Computed values

Calculations on hexagonal TcClF3 (P63/m) with r2SCAN+rVV10 yield a largest atom-resolved magnetic moment of 1.50 Bohr magnetons, a magnetization of 0.00 T and a lowest energy among non-FM spin configurations, referenced to FM of -46 meV per magnetic atom. Calculations on cubic TiCr2Al (Fm-3m) (double counting: fixed, bands: r2scan, kelvin: 600) with r2SCAN+DMFT at 600 K with a fixed double counting, paramagnetic yield a DMFT gap in the paramagnetic phase of 0.0 eV and a largest equal-time local moment along one axis in DMFT of 2.87 Bohr magnetons. Calculations on monoclinic LaMg2GaO5 (C2/m) with r²SCAN yield a crystal density of 5.23 g/cm³, an E_hull (compound itself excluded from the hull) of 67 meV atom⁻¹ and a cohesive energy of 5.61 eV atom⁻¹. Calculations on Na5RuO4 (C2/m) (double counting: following, bands: pbesol, kelvin: 1200) with PBEsol+DMFT at 1200 K, paramagnetic yield a DMFT gap in the paramagnetic phase of 1.2 eV, a maximum persistent local moment μ_loc (one Cartesian component, paramagnetic DMFT) of 2.63 Bohr magnetons and a largest equal-time local moment along one axis in DMFT of 2.83 Bohr magnetons. With r2SCAN+rVV10, we obtain for rhombohedral HgAuTe2 (R-3m) an atomic volume of 25.6 Å³ per atom. Calculations on orthorhombic BaTi4Cu2 (Cmmm) with r²SCAN yield a crystal density of 4.89 g/cm³, an E_hull (compound itself excluded from the hull) of 20 meV atom⁻¹, a cohesive energy of 4.16 eV atom⁻¹ and a Fermi-level density of states of 0.51 per eV per atom. With PBEsol+DMFT at 600 K with a fixed double counting, we obtain for monoclinic MoMn4C2 (C2/c) (double counting: fixed, bands: pbesol, kelvin: 600) a relative DMFT spectral weight of the magnetic ions at the poorer gap edge (taken as 0 for no gap or a gap set by a wide band) of 0.00 %. With r²SCAN, we obtain for monoclinic TiVCoRuAs2 (P21/m) a crystal density of 8.12 g/cm³, an E_hull (compound itself excluded from the hull) of 59 meV atom⁻¹, a cohesive energy of 4.96 eV atom⁻¹ and a Fermi-level density of states of 0.52 per eV per atom. Calculations on tetragonal Nb2B (I4/mcm) with r²SCAN yield an atomic volume of 13.7 Å³ per atom. Calculations on the (0001) surface of Zr2Re3Zn (R-3m) with r²SCAN yield a specific surface energy of 2.30 J m⁻². Calculations on NiRh7S12 (P1) with r²SCAN yield a bulk modulus K of 152 GPa. With r²SCAN, we obtain for a (10-1)-oriented surface of monoclinic Ti2BC (C2/m) a specific surface energy of 2.75 J m⁻². With r2SCAN+U, we obtain for Li3NiMnAlMo2O8 (C222) a crystal density of 5.21 g/cm³ and an E_hull (compound itself excluded from the hull) of 61 meV atom⁻¹. With r²SCAN, we obtain for triclinic SrCuSb2O5 (P1) an E_f of -1.62 eV atom⁻¹. Calculations on monoclinic Co2Zr2TaN5 (C2/m) with r²SCAN yield a largest atom-resolved magnetic moment of 1.89 Bohr magnetons, a magnetization of 0.00 T and a lowest energy among non-FM spin configurations, referenced to FM of -55 meV per magnetic atom. Calculations on a (221)-oriented surface of tetragonal CaNi4P2 (P42/mnm) (NSP calculation) with r²SCAN yield a specific surface energy of 1.43 J m⁻². With r²SCAN, we obtain for triclinic BaCo2SnN2 (P-1) an E_f of -0.25 eV atom⁻¹. With the RPA on formation and cohesion (on r2SCAN's orbitals), we obtain for orthorhombic LaY2AlO6 (Cmc21) a formation energy in the random phase approximation of -3.72 eV atom⁻¹. Calculations on a (10-12)-oriented surface of hexagonal Pd7B3 (P63mc) with r²SCAN yield a specific surface energy of 1.65 J m⁻². Calculations on triclinic BaFeSn (P-1) with r²SCAN yield an E_f of -0.50 eV atom⁻¹. Calculations on tetragonal Cu6ZnSn (I41/amd) with r²SCAN yield an E_f of 0.01 eV atom⁻¹. With r2SCAN+rVV10, we obtain for Zr2SnO6 (P-3m1) a calculated minimum direct band gap of 3.66 eV. With r2SCAN+rVV10, we obtain for monoclinic dibromine pentoxide (P21/c) a crystal density of 3.62 g/cm³, an E_hull (compound itself excluded from the hull) of 367 meV atom⁻¹ and a cohesive energy of 2.14 eV atom⁻¹. Calculations on triclinic YRhB2O6 (P-1) with r²SCAN yield a net magnetization of 0.00 μB per atom.